DFT results

Q: What does r2SCAN give for Co-for-Ni substitution at the (111) twin boundary of MnP-structure NiSi (boundary loaded with 0.88 solute atoms per nm²) (remark: not checked against measurements; the solute's site lies off the boundary plane)?
A: The segregation energy from the same sort of site in bulk NiSi (negative if bound) (most stable site) is 0.05 eV.